{"formula": "(11-20) trigonal WRuN2 surface", "sg": "P3m1", "case": "film thickness 4.2 Å", "xc": "DFT-LDA", "mean nearest-neighbour distance [angstrom]": 1.934, "extent of the slab's atomic coordinates along the surface normal [angstrom]": 2.941, "closest atom–atom distance [angstrom]": 1.904}